Si(100)-(2×1):Br with one Br per dimer Si atom, one impact of a neutral 5 eV F atom, along the normal, straight-in line passing 0.93 Å from Br (z = +2.1 Å) and 0.70 Å from Si (z = 0), z from the top, slab at 0 K, depth convention positive below the host's highest atom by r2SCAN molecular dynamics (remark: one trajectory, not a mean) → depth coordinate of the projectile at time 48.7 fs -2.99 Å, depth coordinate of the projectile at time 58.9 fs -2.94 Å, depth coordinate of the projectile at time 79.7 fs -2.84 Å, depth coordinate of the projectile at time 96.3 fs -3.04 Å, depth coordinate of the projectile at time 110.6 fs -3.58 Å, depth coordinate of the projectile at time 138.8 fs -4.66 Å
rearranged NH2/NH-functionalized a-Si3N4 surface, one impact of a neutral 25 eV Ne atom, normal incidence, aimed 0.1 Å from the highest Si atom, on a line passing 0.60 Å from H 0.7 Å above the top and 0.66 Å from N at the top, slab at 0 K, depth measured below the host's highest atom, negative above it by r2SCAN molecular dynamics (remark: one trajectory, not a mean; a learned potential made the glass) → depth coordinate of the projectile at time 27.4 fs -0.39 Å, depth coordinate of the projectile at time 36.4 fs -0.04 Å, depth coordinate of the projectile at time 48.4 fs -0.07 Å, depth coordinate of the projectile at time 59.7 fs -0.33 Å, depth coordinate of the projectile at time 70.5 fs -0.63 Å, depth coordinate of the projectile at time 80.2 fs -0.90 Å
α-cristobalite SiO2(101) with 4.9 OCH3 per nm², one impact of a neutral 25 eV Ar atom, incident along the normal, on a line that passes 2.00 Å from H 1.9 Å above the top and 1.51 Å from H 0.6 Å above the top, slab at 0 K, depths below the host's highest atom, negative above it by r2SCAN molecular dynamics (remark: one trajectory, not a mean) → depth coordinate of the projectile at time 1.2 fs -4.08 Å, depth coordinate of the projectile at time 7.1 fs -3.43 Å, depth coordinate of the projectile at time 13 fs -2.78 Å, depth coordinate of the projectile at time 19 fs -2.14 Å, depth coordinate of the projectile at time 25 fs -1.50 Å, depth coordinate of the projectile at time 31.1 fs -0.86 Å
initially bare monoclinic HfO2(-111), after adding 10.7 HF per nm², one impact of a neutral 50 eV Ar atom, normal incidence, impact parameters 1.26 Å to H (0.3 Å deep) and 1.79 Å to F (0.2 Å deep), slab at 0 K, depth measured from the topmost host atom, positive inward by r2SCAN molecular dynamics (remark: one trajectory, not a mean) → depth coordinate of the projectile at time 0.8 fs -2.54 Å, depth coordinate of the projectile at time 5 fs -1.89 Å, depth coordinate of the projectile at time 9.2 fs -1.24 Å, depth coordinate of the projectile at time 13.5 fs -0.59 Å, depth coordinate of the projectile at time 17.9 fs 0.06 Å, depth coordinate of the projectile at time 22.5 fs 0.70 Å